gaseous GeH(NH2)2 (name: diamidohydridogermanium) was studied in ωB97X-D3(BJ), where its maximum integrated Hirshfeld spin density on one amido group equals 0.15.